Calculated properties

We ran r2SCAN+rVV10 on a surface Si atom (bonded to 3 Si, and to C of the adsorbate; 0.5 Å below the adsorbate-free surface's top heavy atom) beside reacted W(CO)6 (split into C5O5W (on Si) and CO (on Si)) on unpassivated silicon (100) in the p(2×2) tilted-dimer structure (coverage = 0.85/nm2) (remark: other products may be lower) and found that its smallest bond length d(Si–Si) is 2.39 Å, its longest Si-Si bond distance is 2.44 Å and its r(Si_surf–C_ads) is 1.85 Å.